crystal & space group & system & theory & average DOS within approximately ±0.2 eV of the Fermi level [states/eV per atom] \\
\hline
IrNiSn4 & P4/mmm & (101) surface, 14.5 Å film & BEEF-vdW & 0.345 \\